Simulation summary

Compound	Space group	Functional	Wire-grid extinction ratio at 365 nm [dB]	Wire-grid transmittance at 365 nm [%]
MnCo intermetallic	Pm3̄m, #221	Meep, on r2SCAN	38.3	67